Computed values

At the r2SCAN+rVV10 level, Sr11P10 (Immm) shows a mean Bader effective charge QB of Sr of 1.38 e and a mean Bader effective charge QB of P of -1.52 e.
According to r2SCAN+U+rVV10, CrO2H (R3m) has a mean Bader effective charge QB of Cr of 1.87 e, a mean Bader effective charge QB of O of -1.27 e and a mean Bader effective charge QB of H of 0.66 e.
At the r2SCAN+U level, Rb2Tl3PuO6 (C2/m) shows a mean Bader effective charge QB of Rb of 0.84 e, a mean Bader effective charge QB of Tl of 0.68 e, a mean Bader effective charge QB of Pu of 2.69 e and a mean Bader effective charge QB of O of -1.07 e.
According to DFT-r2SCAN, columbite-type V2ZnO6 has a mean Bader effective charge QB of Zn of 1.47 e, a mean Bader effective charge QB of V of 2.34 e and a mean Bader effective charge QB of O of -1.02 e.